Simulation summary

- Pt-Zn compound Pt<sub>7</sub>Zn<sub>2</sub> (No. 162): SOGGA11 volume 14.9 Å³ per atom
- Zr-Ni-Al compound ZrNi<sub>5</sub>Al<sub>4</sub> (No. 123), neutral nickel vacancy (site 3 of 3), periodic cell with 40 atoms: TM density of states within about 0.4 eV of the Fermi level 0.577 states/eV per atom
- GeI2 (P-3m1): HSE06 computed band gap 2.60 eV
- Y3ScC2Se2 (P3m1), (11-20) surface, 7.3 Å film: HISS electron affinity 2.19 eV
- (10-10)-oriented α-uranium trioxide surface (No. 164), 13.0-Å-thick slab: r2SCAN electron affinity 5.74 eV
- zirconium titanium selenide ZrTi<sub>3</sub>Se<sub>8</sub> (No. 166), freestanding sheet, 1 ML: r2SCAN+rVV10 density of states within about 0.2 eV of the Fermi level 0.155 states/eV per atom
- Ta-Rh-Al compound TaRhAl<sub>2</sub> (No. 123): PBEsol energy of formation -0.65 eV per atom
- SnPbSeTe (No. 5): r2SCAN+rVV10+SOC energy of formation -0.39 eV per atom
- infinite-layer LaNiO<sub>2</sub>, substitutional gallium impurity at the nickel site, 1 of 8 replaced: PBEsol density of states within about 0.4 eV of the Fermi level 0.217 states/eV per atom, spin polarisation near the Fermi level -17.58 %, net spin moment of the cell 1.262 μB, largest spin moment on one atom 0.733 μB
- Sr-Y-Au-Al compound SrYAu<sub>2</sub>Al<sub>2</sub> (No. 31): r2SCAN+rVV10 (remark: doubtful: it includes the strain energy of another functional's geometry) energy of mixing from SrAuAl and YAuAl in the Pnma structure 39.99 meV/atom
- yttrium sulfide Y<sub>5</sub>S<sub>7</sub> (No. 12), substitutional phosphorus impurity at the sulfur site (site 2 of 4), 1 of 21 replaced: PBEsol substitution energy 1.93 eV
- HfZrCl4Br4 (P2): r2SCAN (remark: doubtful) mean electron mass 3.87 electron masses
- lanthanum zirconate (No. 227), substitutional phosphorus impurity at the oxygen site (next to 4 La), 1 of 28 replaced: PBEsol net spin moment of the cell 0.999 μB, largest spin moment on one atom 0.297 μB
- Nb3V3IrAu (R3): PBEsol volume 15.3 Å³ per atom
- In<sub>6</sub>AsSb<sub>5</sub> (No. 5), neutral antimony vacancy (site 2 of 5), relative to the pure elements, supercell of 36 atoms: PET-MAD-S 1.6 (machine-learned potential) defect formation energy 2.49 eV
- In<sub>3</sub>AlAs<sub>2</sub>Sb<sub>2</sub> (No. 160), substitutional germanium impurity at the indium site (next to 1 As and 3 Sb), 1 of 12 replaced: MS1 (remark: doubtful: it includes the strain energy of another functional's geometry) substitution energy 0.77 eV